Computed values

ScInB$_{2}$N$_{4}$ in P3m1, 1:1 superlattice
functional: DFT (PBE)
hole mass (harmonic mean over directions): 0.833 m_e

Cd2STe in P3m1
functional: DFT (PBE)
formation energy: -0.5 eV per atom

HfTaN$_{2}$ in P$\bar{6}$m2
functional: PET-MAD-S 1.6 (machine-learned potential)
formation energy: -1.6 eV per atom

InAlO3 in Cm
functional: optB86b-vdW
mean electron effective mass: 0.28 electron masses

ThCr2Si2-type SrCo$_{2}$P$_{2}$
functional: TPSS
density of states within about 0.4 eV of the Fermi level: 0.642 states/eV per atom
spin polarisation near the Fermi level: 23.74 %
largest spin moment on one atom: 0.410 μB

Co$_{2}$Sb$_{2}$PS in Pm
functional: TPSS
density of states within about 0.4 eV of the Fermi level: 0.274 states/eV per atom

BaSrZr$_{2}$O$_{6}$ in P4/mmm
functional: DFT (PBE)
calculated band gap: 3.2 eV

TaTiCo$_{4}$Al$_{2}$ in P4/mmm, 1:1 superlattice
functional: DFT (PBE)
remark: doubtful
largest spin moment on one atom: 0.000 μB
spin polarisation near the Fermi level: 2.74 %